DFT results

Rh₅Ga₂P in #55 | r²SCAN | interband ε_2 at 3 eV: 13 | interband ε_2 at 5 eV: 8.7
La₂RhSi in #38 | r²SCAN | interband ε_2 at 0.5 eV: 48 | interband ε_2 at 0.75 eV: 41 | interband ε_2 at 1 eV: 35 | interband ε_2 at 1.25 eV: 30 | interband ε_2 at 1.5 eV: 24 | interband ε_2 at 2 eV: 21
Zr₂TiPtN in #123 | r²SCAN | interband ε_2 at 0.5 eV: 37 | interband ε_2 at 0.75 eV: 27 | interband ε_2 at 1 eV: 27 | interband ε_2 at 1.25 eV: 27 | interband ε_2 at 1.5 eV: 25 | interband ε_2 at 2 eV: 17
V₄Ga₂N in #141 | r²SCAN | interband ε_2 at 0.5 eV: 71 | interband ε_2 at 0.75 eV: 53 | interband ε_2 at 1 eV: 43 | interband ε_2 at 1.25 eV: 33 | interband ε_2 at 1.5 eV: 28 | interband ε_2 at 2 eV: 24
Hf2Ge in P-62m | r²SCAN | interband ε_2 at 3 eV: 9.6 | interband ε_2 at 5 eV: 8.9
CaY₂Cu₂AgIn₃ in #38 | r²SCAN | interband ε_2 at 0.5 eV: 27 | interband ε_2 at 0.75 eV: 37 | interband ε_2 at 1 eV: 35 | interband ε_2 at 1.25 eV: 31 | interband ε_2 at 1.5 eV: 27 | interband ε_2 at 2 eV: 19
Ti₃GaC in #127 | r²SCAN | interband ε_2 at 0.5 eV: 22 | interband ε_2 at 0.75 eV: 26 | interband ε_2 at 1 eV: 22 | interband ε_2 at 1.25 eV: 20 | interband ε_2 at 1.5 eV: 18 | interband ε_2 at 2 eV: 20
BaCaLa2In4 in R-3m | r²SCAN | interband ε_2 at 3 eV: 6.5 | interband ε_2 at 5 eV: 5.4
Ruddlesden-Popper Sr₂IrO₄ | r²SCAN | interband ε_2 at 0.5 eV: 1.5 | interband ε_2 at 0.75 eV: 0.51 | interband ε_2 at 1 eV: 0.22 | interband ε_2 at 1.25 eV: 0.16 | interband ε_2 at 1.5 eV: 0.09 | interband ε_2 at 2 eV: 1.0
MoAs₂S in #12 | r²SCAN | interband ε_2 at 0.5 eV: 8.3 | interband ε_2 at 0.75 eV: 14 | interband ε_2 at 1 eV: 17 | interband ε_2 at 1.25 eV: 13 | interband ε_2 at 1.5 eV: 12 | interband ε_2 at 2 eV: 11
BaRhBiSb in #129 | r2SCAN+rVV10 | interband ε_2 at 0.5 eV: 27 | interband ε_2 at 0.75 eV: 26 | interband ε_2 at 1 eV: 9.2 | interband ε_2 at 1.25 eV: 5.8 | interband ε_2 at 1.5 eV: 8.3 | interband ε_2 at 2 eV: 7.8
Y₃NiAl₃Sn₂ in #189 | r²SCAN | interband ε_2 at 3 eV: 17 | interband ε_2 at 5 eV: 8.4